Calculations on a surface Hf atom (bonded to 6 O, and to Cl of the adsorbate; 3.1 Å below the adsorbate-free surface's top heavy atom) beside intact adsorbed HfCl4 on amorphous HfO2 with 6.7 OH per nm² (coverage 0.84 per nm²) with HSE06 ΔSCF on r2SCAN+rVV10 geometries (remark: its lab check passed, but had no case like this; one small patch, and a learned potential made the glass; its calibration, in a metal, may not carry over; less sure for a transition metal in a compound) yield a Hf 4f7/2 core-level binding energy (CLBE, from the surface's pre-adsorption vacuum level, aligned to one measured peak) of 21.09 eV.